DFT results

We ran r²SCAN molecular dynamics on the recoil ejection of Mo from the surface of initially clean Mo(110) with 3.6 N atoms added per nm² (kick along the outward normal to Mo, 10 Mo-Mo and 1 Mo-N bonds to the surface, 1.08 Å below the highest atom, 0.84 nm² cell at 0 K, one trajectory at 11.49 eV recoil) and found that its force pulling the Mo back (at 100.73 fs) is 2.75 eV/Å, its force pulling the Mo back (at 131.6 fs) is 1.17 eV/Å, its force pulling the Mo back (at 170.08 fs) is 0.64 eV/Å and its force pulling the Mo back (at 226.22 fs) is 0.23 eV/Å.